We ran HSE06 on r²SCAN geometries on an In atom (bonded to 6 O; 2.64 Å from the defect) at interstitial H (charge -1; as a hydroxyl; nearest metals Ga at 2.3 Å, In at 2.6 Å, Ga at 2.7 Å, In at 3.0 Å and Ga at 3.5 Å) in amorphous In-Ga oxide (In:Ga = 2:1) (remark: such values missed their lab check, which had only other elements; a learned potential made the glass; it may ionize in a larger cell; metals trap two of the electrons, and in HSE06 such forms are almost never as stable as charge +1; includes a lasting rearrangement of the glass) and found that its C_Q (e²qQ/h) of ¹¹⁵In is 139 MHz.